hcp Ni(0001) in P6₃/mmc, 12.1 Å film; r2SCAN meta-GGA (remark: doubtful: the cells may be in different spin or electronic states, so their differences needn't come from the stated change); net magnetization 0.69 μB per atom
Ta6NbRu5Cu2 in Pm, neutral Cu-on-Ru antisite (site 5 of 5), 28-atom cell, from the pure elements; PET-OMat-S (machine-learned potential); defect formation energy 1.17 eV
YBiAlGaO6 in R3; HSE06 hybrid DFT; calculated VBM–CBM gap 4.16 eV
PtAgCu3 in R3m, (11-20) surface, 6.8 Å film; AM05; calculated VBM–CBM gap 0.00 eV
HgSO₄, Hg-site Ga in a sheet, 1 in 4; DFT (PBE) (remark: doubtful); E_vac − E_CBM 6.17 eV
γ-CuTi-type AgTi(110), 4.1 Å film; DFT-LDA; calculated VBM–CBM gap 0.00 eV
ZrHf₃CN(010) in Amm2, 15.1 Å film; r2SCAN meta-GGA (remark: doubtful: it includes the strain energy of another functional's geometry); surface formation energy 2.26 J/m²
Au₂Cs₂I₃Br₃ in Fmm2; SevenNet-l3i5 (machine-learned potential); highest zone-center phonon frequency of the computed cell 211.2 cm^-1; alloy formation enthalpy from the I4/mmm parent compounds CsAuBr₃ and CsAuI₃ -3.539 meV atom⁻¹
W3S4Se2 in Cm; PBE+D3(BJ); formation energy from the elements -0.83 eV/atom
Pb3STe2 in I4/mmm, (100) surface, 6.7 Å film; DFT-LDA; work function Φ 4.40 eV
SnSb2Se2Te2 in R3m; rVV10; cell length a 4.294 Å; lattice constant c 41.24 Å; density 5.866 g cm⁻³; mean distance to the closest neighbouring atom 2.983 Å; average layer spacing d_avg 13.75 Å
SiGe in R3m, under +0.5% of biaxial strain in the (0001) plane ({111} on the underlying cubic axes); HSE06@PBE; calculated maximum gap around the Fermi energy 0.987 eV; calculated energy separation between the highest filled and lowest empty states 0.987 eV; vs experimental value: Si0.5Ge0.5 (alloy, amorphous): optical gap = 1.43 eV (film, hydrogenated a-Si,Ge:H, about 50 at.% Ge, magnetron sputtered, Tauc plot)
WMoS2Se2 in Pm, sheet, 2 layers; r²SCAN+D3(BJ); electron band mass 0.45 mₑ
HfSnO4 in Cmmm; DFT-LDA; calculated VBM–CBM gap 2.01 eV
Pb₃MgO₄ in P4mm, neutral O vacancy (4-fold site), 32-atom cell, from the pure elements; SevenNet-0 (machine-learned potential) (remark: doubtful: it includes the strain energy of another functional's geometry); defect formation energy 2.77 eV
SnZn₂GeO₆ in R3; MACE-MPA-0 (machine-learned potential); bulk modulus B0 148 GPa